triclinic Fe3Ga2Mn4 (#2) | r2SCAN | net magnetic moment μ: 0.00 μB/atom
orthorhombic ErFeIr (#74), (101) surface plane | r2SCAN | O adsorption energy (r2SCAN): -1.94 eV | N adsorption energy (r2SCAN): -0.89 eV | E_ads(N) − E_ads(O) (r2SCAN): 1.046 eV
Ba4IrO6 (R-3c) | r²SCAN+rVV10 | compression modulus: 93 GPa
rhombohedral Mg3O6Ru (#148), (12-32) surface plane | r2SCAN | specific surface energy: 1.05 J m⁻²
monoclinic B3W4 (#12), (001) surface plane | r2SCAN | E_vac − EF: 4.66 eV
tetragonal ordered Hg0.75Zn0.25Se (#121), (102) surface plane | r²SCAN+rVV10 | specific surface energy: 0.36 J m⁻²
ε-cobalt monosilicide, (210) surface plane, spin-restricted | PBEsol | specific surface energy: 2.49 J m⁻²
alpha-V2O5 (Pmmn), (001) surface, on: anion, u: V 3 | r²SCAN+U with 3 eV on V | H adsorption energy at an anion site: -1.05 eV
trigonal Ba7GeO48Ta16 (#157) | PBEsol | atomic volume: 15.4 A^3/atom
triclinic B12CoO54S11 (#1) | r²SCAN+rVV10 | shear modulus G: 40 GPa | modulus of elasticity in tension: 90 GPa
orthorhombic bismuth niobate (#52), Na incorporated on the Bi sublattice | the study of a defect (r²SCAN, against HSE06's band edges) | defect formation enthalpy at mid-gap EF under the growth conditions most favourable to the defect: 1.05 eV
tetragonal BeCd4Te5 (#82) | HSE06 | theoretical minimum direct band gap: 1.95 eV